Simulation summary

According to HSE06 hybrid DFT, CuMoO4-III (space group P-1) (+2% biaxial strain in the (001) plane) has a magnetization M of 0.17 μ_B/atom.
According to r2SCAN meta-GGA, Pb2TiSnO6 (space group P4/mmm) has a hole effective mass (harmonic mean over directions) of 0.516 m₀.
According to optB88-vdW, PdAgZnTl (space group #216) has a computed energy band gap of 0.00 eV.
At the HSE06 hybrid DFT level, FePd7 (space group Fm-3m) (+0.75% biaxial strain in the (110) plane) shows a computed energy band gap of 0.00 eV.